formula  symmetry  case  theory  result  measured
SrAg8Al4  I4/mmm  -  r2SCAN+rVV10  bulk modulus B0 94 GPa  -
Bi2SnSe4  R-3m  (0001) surface  DFT-r2SCAN  VBM depth below vacuum 5.85 eV  -
Ag2CdGeTe2Se2  C2  -  HSE06+D3  computed bandgap 0.87 eV  -
Ti3Cu2  I4/mmm  interstitial Mg  DFT-r2SCAN  single-Mg insertion potential -1.41 V; ΔV_rel(Mg_i) 24.8 Å3; change in the cell's net magnetic moment due to a single magnesium interstitial 2.29 μ_B  -
CaMgS₂  R3̄m  -  DFT-r2SCAN  clamped-ion permittivity ε∞ computed with the r2SCAN functional 4.82  -
FeCo5Ga4  P4/mmm  (110) surface  DFT-r2SCAN  O adsorption energy (r2SCAN) -0.37 eV; N adsorption energy (r2SCAN) -0.42 eV; r2SCAN adsorption energy of N relative to that of O -0.047 eV  -
Sn₃Te₂Se  P3̄m1  -  DFT-PBEsol  magnetization M 0.00 μB/atom  -
CrB-type YbSi  -  -  DFT-r2SCAN  density ρ 7.67 g/cm^3; energy relative to competing phases -41 meV/atom; cohesive energy 4.08 eV/atom; density of states at the Fermi energy 0.99 per eV per atom  density = 8.169 g/cm³ (X-ray)